We ran r2SCAN on MnS2Zn in P3m1, no. 156 and found that its modulus of rigidity is 25 GPa and its elastic modulus is 67 GPa.
We ran r2SCAN on orthorhombic lanthanum lutetium oxide and found that its modulus of rigidity is 75 GPa and its elastic modulus is 193 GPa.
When spinel MgS4Y2 is calculated with r2SCAN+rVV10, the modulus of rigidity is 26 GPa and the elastic modulus is 69 GPa.
When Ni15Cu4Ga in P4/mmm is calculated with r2SCAN, the modulus of rigidity is 86 GPa and the elastic modulus is 227 GPa.
When BaLa2MnS5 in I4/mcm, no. 140 is calculated with r2SCAN, the modulus of rigidity is 32 GPa and the elastic modulus is 81 GPa.
We ran r2SCAN on gadolinium ruthenate in Fd-3m, no. 227 and found that its modulus of rigidity is 92 GPa and its elastic modulus is 240 GPa.
We ran r2SCAN on KScTe2 in R-3m, no. 166 and found that its modulus of rigidity is 21 GPa and its elastic modulus is 52 GPa.
We ran r2SCAN on Al2CoY in Cmcm, no. 63 and found that its modulus of rigidity is 52 GPa and its elastic modulus is 132 GPa.
We ran r2SCAN on Sr2La2O5 in Cmce and found that its modulus of rigidity is 47 GPa and its elastic modulus is 124 GPa.
We ran r2SCAN on beta-MoGe2 in I4/mmm and found that its modulus of rigidity is 151 GPa and its elastic modulus is 353 GPa.
We ran r2SCAN on Mg7In5 in P4/mmm and found that its modulus of rigidity is 20 GPa and its elastic modulus is 53 GPa.
We ran r2SCAN on CuNaSe2 in Pnnm, no. 58 and found that its modulus of rigidity is 14 GPa and its elastic modulus is 37 GPa.
When potassium hexafluorophosphate in Fm-3m, no. 225 is calculated with r2SCAN, the modulus of rigidity is 6 GPa and the elastic modulus is 15 GPa.
We ran r2SCAN on Ge6Rh7Sc4 in Im-3m, no. 229 and found that its modulus of rigidity is 93 GPa and its elastic modulus is 235 GPa.
We ran r2SCAN on AgCu8 in I4/mmm, no. 139 and found that its modulus of rigidity is 53 GPa and its elastic modulus is 142 GPa.
We ran r2SCAN+rVV10 on Ca6ZrO8 in Fm-3m and found that its modulus of rigidity is 75 GPa and its elastic modulus is 184 GPa.
We ran r2SCAN+rVV10 on CsH2KO2 in P2_1, no. 4 and found that its modulus of rigidity is 14 GPa and its elastic modulus is 35 GPa.
When boron nitride in P6_3/mmc, no. 194 is calculated with r2SCAN, the modulus of rigidity is 92 GPa and the elastic modulus is 224 GPa. In experiments on it, the Young's modulus is 85.495 GPa (hexagonal, ceramic, 298 K, hot-pressed, parallel to pressing). In experiments on BN (cubic, F-43m), the shear modulus is 409 GPa.
When AgAlCdTe3 in C222_1, no. 20 is calculated with r2SCAN+rVV10, the modulus of rigidity is 16 GPa and the elastic modulus is 42 GPa.
When Ca3MgMnO6 in R-3c is calculated with r2SCAN+U, the modulus of rigidity is 83 GPa and the elastic modulus is 207 GPa.
We ran r2SCAN+U+rVV10 on cobaltous hydroxide in C2/m, no. 12 and found that its modulus of rigidity is 38 GPa and its elastic modulus is 97 GPa.
When beta-antimony(III,V) oxide is calculated with r2SCAN, the modulus of rigidity is 75 GPa and the elastic modulus is 181 GPa.
When SrCa2P2 in P-3m1 is calculated with r2SCAN, the modulus of rigidity is 25 GPa and the elastic modulus is 63 GPa.
When LiSr3RuO6 in R-3c is calculated with r2SCAN, the modulus of rigidity is 57 GPa and the elastic modulus is 144 GPa.